{"compound": "Al(N(CH3)2)(acac) adsorbed on Al/Sc-terminated Al3Sc(111)", "system": "acac: acetylacetonate", "method": "rev-vdW-DF2", "shortest bond from adsorbate Al to surface Al [Å]": 2.56, "d_min(Al–Sc), adsorbate Al to surface Sc [Å]": 2.96, "d_min(N–Sc), adsorbate N to surface Sc [Å]": 2.42, "largest C-C bond length inside the adsorbate [Å]": 1.50, "intra-adsorbate Al–O bond length [Å]": 1.83, "intra-adsorbate C–O bond length [Å]": 1.31}
{"compound": "Al(acac)I2 adsorbed on Al-terminated θ-CuAl2(001)", "system": "acac: acetylacetonate", "method": "rev-vdW-DF2", "remark": "an adsorbate has partly split", "shortest bond from adsorbate Al to surface Al [Å]": 2.72, "d_min(C–Al), adsorbate C to surface Al [Å]": 2.17, "d_min(O–Al), adsorbate O to surface Al [Å]": 1.87, "d_min(I–Al), adsorbate I to surface Al [Å]": 2.64, "largest C-C bond length inside the adsorbate [Å]": 1.52, "max. Al-O bond length (adsorbate) [Å]": 1.90}